Q: What does hybrid DFT (HSE06) give for the MgSnCoF6(11-20) surface (space group P312) (film 8.0 angstroms in thickness)?
A: The magnetic moment is 0.33 μB/atom.

Q: What does HISS give for a 2D sheet of VNICl3 (space group P-1) (thickness 1 layer) (remark: doubtful)?
A: The hole mass (harmonic mean over directions) is 1.581 m_e.

Task: estimate the hybrid DFT (HSE06) result for the (110) surface of Nb5Mo4Co (space group P4/mmm) (6.8 Å film).
Answer: calculated band gap 0.00 eV

Q: What does DFT (r2SCAN) give for the La6GaSb2(10-10) surface (space group P-62m) (film 7.4 angstroms in thickness)?
A: The density of states within about 0.2 eV of the Fermi level is 1.665 states/eV per atom.

Q: What does hybrid DFT (HSE06) give for CeRuAsO (space group P4/nmm)?
A: The largest spin moment on one atom is 0.913 μB.

Task: estimate the DFT (r2SCAN) result for a neutral Li interstitial defect (Li_i) in Sr2Zn2Sb2O (space group P6_3/mmc) (42 atoms/cell).
Answer: largest shift of a host atom 0.552 Å

Task: estimate the DFT (PBEsol) result for Sn substituting for As (Sn_As) in Ti2As (space group Pnma) (substitution level 1/8).
Answer: substitution energy 2.17 eV

Q: What does HISS give for a neutral Se-on-S antisite in Y6PSe3S2 (space group C2/m) (36-atom cell)?
A: The density of states within about 0.4 eV of the Fermi level is 0.314 states/eV per atom.

Q: What does PET-OMat-S (machine-learned potential) give for a neutral Sr vacancy (10-fold site) in Ba2Sr2Pd (space group P4/mmm) (30-atom cell, from the pure elements)?
A: The formation energy is 1.38 eV.

Task: estimate the rVV10 result for a 2D sheet of Bi2Sb4Se4Te5 (space group Cm) (2 layers thick) (remark: doubtful).
Answer: ionization potential 5.01 eV

Q: What does DFT (r2SCAN) give for HfTi2SiO8 (space group Imm2)?
A: The calculated smallest direct gap is 2.141 eV.

Q: What does hybrid DFT (HSE06) give for the (110) surface of ZrAg5 (space group P4/mmm) (8.3 Å film)?
A: The density of states within about 0.2 eV of the Fermi level is 0.486 states/eV per atom.